Computed values

Calculations on tetragonal CuZrSi2 [P4/nmm] ((001) in-plane biaxial strain of -2%) with DFT-LDA yield a volume per atom of 14.5 A^3/atom.